First-principles data

crystal  space group  method  formation energy [eV atom⁻¹]  expt.
LaSbSiZn  P-3m1, trigonal  r2SCAN+rVV10  -0.65  -
Mn7C  R-3  DFT (r2SCAN)  0.01  -
Hf3Ti2Co2Pd13  P4/mmm  DFT (PBEsol)  -0.72  -
Ga3O4  P21/c, monoclinic  DFT (r2SCAN)  -1.89  -
PtSe4Y2  Pbam, orthorhombic  r2SCAN+rVV10  -1.63  -
Au2NiO4Zr  P-1, triclinic  r2SCAN+U  -1.72  -
Ga2Sb2Se3  R3m, rhombohedral  r2SCAN+D4  -0.32  -
Ba4FeMnO12Ta2  P42/mmc, tetragonal  DFT (r2SCAN)  -2.96  -
Be3Mo2N6W  P3m1, trigonal  DFT (r2SCAN)  -0.91  -
Pr3Ru2O8  P4/mmm  DFT (r2SCAN)  -2.54  -
ZnCr2O4  Fd-3m  r2SCAN+U  -2.26  formation enthalpy -1548.1 kJ/mol (298 K)
O6TiVZr  Pmn21, orthorhombic  r2SCAN+U  -3.19  -
BeSc2Si3  Fmmm, orthorhombic  DFT (r2SCAN)  -0.59  -
Ag5AlS4  P212121, orthorhombic  r2SCAN+rVV10  -0.39  -
S3Si  Cm, monoclinic  r2SCAN+rVV10  -0.53  -
F2TeV  I41/amd, tetragonal  r2SCAN+U  -2.03  -
Sr3LaFe4Zn4As8  P4mm  DFT (r2SCAN)  -0.69  -
BiNbSbSe6  P1  r2SCAN+rVV10  -0.51  -
NbPt3Si  Cmcm, orthorhombic  DFT (r2SCAN)  -0.60  -
As2In4S3  Cmc21, orthorhombic  r2SCAN+rVV10  -0.56  -
Y4Rh7Ge6  Im-3m  DFT (r2SCAN)  -1.00  -
O6Tl2W  P321, trigonal  r2SCAN+rVV10  -1.48  -
Hf3Na5Te14Ti4  R-3m, rhombohedral  DFT (r2SCAN)  -0.98  -
yttrium metaborate  Ibam, orthorhombic  DFT (r2SCAN)  -2.97  -
AgAsZn  F-43m, cubic  r2SCAN+rVV10  0.04  -
ordered Hf0.875Zr0.125O2  P1, triclinic  PBE0  -3.62  -
CuS3Se  P21, monoclinic  r2SCAN+rVV10  -0.09  -
HfO12SnW2Zn2  P21212, orthorhombic  r2SCANh  -2.35  -
Ru2VO7  P21/c  r2SCAN+rVV10  -1.61  -
Ca3Sc  Pbcm, orthorhombic  DFT (r2SCAN)  0.03  -
Gd2CrNiSi4  Pmmn  DFT (r2SCAN)  -0.72  -
BaGe2Y  P21/c, monoclinic  DFT (r2SCAN)  -0.80  -